First-principles data

compound; space group; system; method; result; experiment
Na2PbF6; Immm; (110) surface; HSE06, with the vacuum from r²SCAN+rVV10; "HSE06 depth of the valence band maximum below the vacuum level 10.61 eV; HSE06 electron affinity 6.29 eV"; -
(0001)-oriented trigonal ZnAlSbI surface; P3̄m1; -; HSE06, with the vacuum from r²SCAN+rVV10; "HSE06 depth of the valence band maximum below the vacuum level 4.41 eV; HSE06 electron affinity 3.20 eV"; -
defect chalcopyrite HgGa2S4; I-4; (102) surface; HSE06, with the vacuum from r²SCAN+rVV10; "HSE06 depth of the valence band maximum below the vacuum level 7.09 eV; HSE06 electron affinity 4.39 eV"; -
(001)-oriented orthorhombic ScSBr surface; Pmmn; -; HSE06, with the vacuum from r²SCAN+rVV10; "HSE06 depth of the valence band maximum below the vacuum level 7.37 eV; hybrid-functional (HSE06) electron affinity at the most stable facet 4.24 eV"; -
(001)-oriented tetragonal Rb₂HgF₄ surface; I4/mmm; -; HSE06, with the vacuum from r²SCAN+rVV10; "HSE06 depth of the valence band maximum below the vacuum level 6.56 eV; HSE06 electron affinity 2.96 eV"; -
BeAl2Te4; I-42m; (001) surface; HSE06, with the vacuum from r²SCAN+rVV10; "HSE06 depth of the valence band maximum below the vacuum level 5.57 eV; hybrid-functional (HSE06) electron affinity at the most stable facet 3.34 eV"; -
(100)-oriented tetragonal K₂ZnGeS₄ surface; I4̄; -; HSE06, with the vacuum from r²SCAN+rVV10; "HSE06 depth of the valence band maximum below the vacuum level 6.44 eV; hybrid-functional (HSE06) electron affinity at the most stable facet 2.81 eV"; -
(010)-oriented monoclinic TlAlSi₃P₄ surface; Cm; -; HSE06, with the vacuum from r²SCAN+rVV10; "HSE06 depth of the valence band maximum below the vacuum level 4.57 eV; HSE06 electron affinity 3.53 eV"; -
TaIrGe; F-43m; (110) surface; HSE06, with the vacuum from r²SCAN+rVV10; "HSE06 depth of the valence band maximum below the vacuum level 4.94 eV; HSE06 electron affinity 3.32 eV"; -
(101̄0)-oriented hexagonal ScAlCO surface; P6₃mc; -; HSE06, with the vacuum from r²SCAN+rVV10; "HSE06 depth of the valence band maximum below the vacuum level 4.39 eV; HSE06 electron affinity 2.22 eV"; -
BiHgO2Cl; C2/c; (010) surface; HSE06, with the vacuum from r²SCAN+rVV10; "HSE06 depth of the valence band maximum below the vacuum level 7.28 eV; hybrid-functional (HSE06) electron affinity at the most stable facet 4.28 eV"; -
(110)-oriented tetragonal Cd₃ZnS₄ surface; I4̄2m; -; HSE06, with the vacuum from r²SCAN+rVV10; "HSE06 depth of the valence band maximum below the vacuum level 6.68 eV; hybrid-functional (HSE06) electron affinity at the most stable facet 4.26 eV"; -
(011̄1)-oriented trigonal Sc₂O₂S surface; P3̄m1; -; HSE06, with the vacuum from r²SCAN; "HSE06 depth of the valence band maximum below the vacuum level 6.03 eV; HSE06 electron affinity 2.83 eV"; -
(101̄4)-oriented rhombohedral CdAl₂O(BO₃)₂ surface; R32; -; HSE06, with the vacuum from r²SCAN+rVV10; "HSE06 depth of the valence band maximum below the vacuum level 8.56 eV; HSE06 electron affinity 3.09 eV"; -
(112̄0)-oriented rhombohedral Be₄TeSe₃ surface; R3m; against: water; HSE06, with the vacuum from r²SCAN+rVV10; "HSE06 depth of the valence band maximum below the vacuum level 5.29 eV; HSE06 electron affinity 2.72 eV"; -
CdAlI4; P-1; (001) surface; HSE06, with the vacuum from r²SCAN+rVV10; "HSE06 depth of the valence band maximum below the vacuum level 6.30 eV; hybrid-functional (HSE06) electron affinity at the most stable facet 3.06 eV"; -
(110)-oriented tetragonal CuAlSiTe₄ surface; I4̄; -; HSE06, with the vacuum from r²SCAN+rVV10; "HSE06 depth of the valence band maximum below the vacuum level 5.80 eV; HSE06 electron affinity 4.20 eV"; -
(0001)-oriented rhombohedral Tl₂O surface; R3̄m; -; HSE06, with the vacuum from r²SCAN+rVV10; "HSE06 depth of the valence band maximum below the vacuum level 4.88 eV; hybrid-functional (HSE06) electron affinity at the most stable facet 3.98 eV"; -
TaS2I2; C2/m; (001) surface; HSE06, with the vacuum from r²SCAN+rVV10; "HSE06 depth of the valence band maximum below the vacuum level 5.62 eV; hybrid-functional (HSE06) electron affinity at the most stable facet 3.46 eV"; -
(001)-oriented tetragonal CuAlTe₂ surface; P4̄m2; -; HSE06, with the vacuum from r²SCAN+rVV10; "HSE06 depth of the valence band maximum below the vacuum level 4.98 eV; hybrid-functional (HSE06) electron affinity at the most stable facet 3.19 eV"; -
(010)-oriented monoclinic TaNbO₅ surface; Cm; -; HSE06, with the vacuum from r²SCAN+rVV10; "HSE06 depth of the valence band maximum below the vacuum level 7.69 eV; hybrid-functional (HSE06) electron affinity at the most stable facet 4.05 eV"; -
(101̄1)-oriented 4H-Ge surface; -; -; HSE06, with the vacuum from r²SCAN+rVV10; "HSE06 depth of the valence band maximum below the vacuum level 4.58 eV; HSE06 electron affinity 3.97 eV"; "Ge (Fd-3m): ionisation energy 4.8 eV (photoelectric threshold); Ge (diamond, Fd-3m): electron affinity 4 eV (300 K)"
(100)-oriented orthorhombic WO₂Cl₂ surface; Pmc2₁; -; HSE06, with the vacuum from r²SCAN+rVV10; "HSE06 depth of the valence band maximum below the vacuum level 8.93 eV; hybrid-functional (HSE06) electron affinity at the most stable facet 5.66 eV"; -
BeTiN2; P-3m1; (0001) surface; HSE06, with the vacuum from r²SCAN+rVV10; "HSE06 depth of the valence band maximum below the vacuum level 8.35 eV; HSE06 electron affinity 4.83 eV"; -
(101̄0)-oriented trigonal CdInIO₆ surface; P321; -; HSE06, with the vacuum from r²SCAN+rVV10; "HSE06 depth of the valence band maximum below the vacuum level 9.43 eV; hybrid-functional (HSE06) electron affinity at the most stable facet 6.45 eV"; -
UO2Br2; Cmce; (100) surface; HSE06, with the vacuum from r²SCAN+rVV10; "HSE06 depth of the valence band maximum below the vacuum level 8.84 eV; HSE06 electron affinity 5.41 eV"; -
Tl2SnCl4F2; C2/m; (011) surface, against: GaAs; HSE06, with the vacuum from r²SCAN+rVV10; "HSE06 depth of the valence band maximum below the vacuum level 7.50 eV; HSE06 electron affinity 3.52 eV"; -
(102̄)-oriented triclinic Li₅Pb₂Cl₁₃ surface; P1̄; -; HSE06, with the vacuum from r²SCAN+rVV10; "HSE06 depth of the valence band maximum below the vacuum level 8.25 eV; HSE06 electron affinity 5.87 eV"; -
(100)-oriented orthorhombic Tl₃SbTeS₂ surface; P2₁2₁2₁; -; HSE06, with the vacuum from r²SCAN+rVV10; "HSE06 depth of the valence band maximum below the vacuum level 4.65 eV; hybrid-functional (HSE06) electron affinity at the most stable facet 3.27 eV"; -
(010)-oriented orthorhombic HfSnO₄ surface; Cmmm; -; HSE06, with the vacuum from r²SCAN+rVV10; "HSE06 depth of the valence band maximum below the vacuum level 8.68 eV; HSE06 electron affinity 4.51 eV"; -
PbCuAsS3; Pmn21; (110) surface; HSE06, as a correction to r²SCAN+rVV10; "HSE06 depth of the valence band maximum below the vacuum level 5.66 eV; HSE06 electron affinity 3.96 eV"; -
MgTeO3; R-3; (0001) surface; HSE06, with the vacuum from r²SCAN+rVV10; "HSE06 depth of the valence band maximum below the vacuum level 5.84 eV; hybrid-functional (HSE06) electron affinity at the most stable facet 1.25 eV"; -